Calculated properties

Compound  Case  Theory  Result
the gas-phase ligand exchange AlHF2 + SiH4 → AlH2F + SiH3F  -  ωB97X-D3(BJ)  activation entropy at 298 K and 1 bar (from separated reactants, singlet path) -138.4 J/(mol K); zero-point contribution to the activation enthalpy (from separated reactants, singlet path) 8.8 kJ/mol
gas-phase reaction B(CH3)2(OH) + H2O → B(CH3)(OH)2 + CH4  -  ωB97X-D3(BJ)  activation entropy at 298 K and 1 bar (from separated reactants, singlet path) -156.8 J/(mol K); zero-point contribution to the activation enthalpy (from separated reactants, singlet path) 0.2 kJ/mol
gas-phase abstraction Co(EtCp)2 + H → Co(cyclo[C(CHCH3)CHCHCHCH])(EtCp) + H2  -  ωB97X-D3(BJ)  activation entropy at 298 K and 1 bar (from separated reactants, triplet path) -92.2 J/(mol K); zero-point contribution to the activation enthalpy (from separated reactants, triplet path) -7.2 kJ/mol
gas-phase reaction BCl3 + (CH3)3CNH2 → BCl2NHC(CH3)3 + HCl  -  ωB97X-D3(BJ)  activation entropy at 298 K and 1 bar (from separated reactants, singlet path) -166.7 J/(mol K); zero-point contribution to the activation enthalpy (from separated reactants, singlet path) -2.7 kJ/mol
gas-phase reaction SiH2ClOCH3 + CH3OH → SiH2(OCH3)2 + HCl  -  ωB97X-D3(BJ)  activation entropy at 298 K and 1 bar (from separated reactants, singlet path) -177.9 J/(mol K); zero-point contribution to the activation enthalpy (from separated reactants, singlet path) 4.9 kJ/mol
the gas-phase protolysis Cu(P(CH3)3)Cp + HCOOH → Cu(P(CH3)3)(HCOO) + CpH  -  ωB97X-D3(BJ)  activation entropy at 298 K and 1 bar (from separated reactants, singlet path) -146.9 J/(mol K); zero-point contribution to the activation enthalpy (from separated reactants, singlet path) -13.0 kJ/mol
gas-phase abstraction Cu(P(CH3)3)(acac) + Cl → Cu(CH3C(O)CHC(CH2)O)(P(CH3)3) + HCl  acac: acetylacetonate  ωB97X-D3(BJ)  activation entropy at 298 K and 1 bar (from separated reactants, doublet path) -118.0 J/(mol K); zero-point contribution to the activation enthalpy (from separated reactants, doublet path) -18.1 kJ/mol
the gas-phase protolysis WH2Br3 + H2 → WH3Br2 + HBr  -  ωB97X-D3(BJ)  activation entropy at 298 K and 1 bar (from separated reactants, doublet path) -119.5 J/(mol K); zero-point contribution to the activation enthalpy (from separated reactants, doublet path) 9.9 kJ/mol
the gas-phase protolysis SiH(N(CH3)2)3 + CH3OH → SiH(N(CH3)2)2(OCH3) + HN(CH3)2  -  ωB97X-D3(BJ)  activation entropy at 298 K and 1 bar (from separated reactants, singlet path) -178.9 J/(mol K); zero-point contribution to the activation enthalpy (from separated reactants, singlet path) -0.4 kJ/mol